Calculated properties

Q: What does PBEsol give for the (101) surface of TiNiSi2 (P4/nmm) (9.8 Å film)?
A: The surface formation energy is 2.26 J/m^2.

Q: What does rVV10 give for a free-standing 2D crystal of germanous oxide (GeO) (Imm2) (2-layer stack)?
A: The CBM depth below vacuum is 3.26 eV.

Q: What does LDA (VWN) give for intermetallic Mg2Au3Ag4 (C2/m)?
A: The mean density of states in a window of roughly ±0.4 eV centred on EF is 0.259 states/eV per atom.

Q: What does PBEsol give for neutral H at an interstitial site (H_{i}) in CsKSeF6 (P312) (supercell size: 27 atoms)?
A: The net spin magnetisation per cell is 1 Bohr magnetons and the largest local spin magnetic moment μ_spin is 0.370 Bohr magnetons.